MgPd2Au5 in Pbam, #55, neutral Mg-on-Pd antisite, 32-atom supercell, elemental reference states / r²SCAN+D3(BJ) / defect formation energy: -0.73 eV
Nb3Mo3Al2C4 in P3m1, #156, neutral C-site vacancy (site 4 of 4), 48-atom supercell, elemental reference states / hybrid DFT (HSE06) (remark: doubtful: it includes the strain energy of another functional's geometry) / defect formation energy: -0.05 eV
FrRb3Te2 in P-4m2, neutral Te vacancy, 24-atom cell, from the pure elements / DFT (PBEsol) / defect formation energy: 3.36 eV
TiPdZnAl in F-43m, #216, neutral Pd-on-Zn antisite, 32-atom supercell, elemental reference states / SCAN+rVV10 (remark: doubtful: it includes the strain energy of another functional's geometry) / defect formation energy: -1.35 eV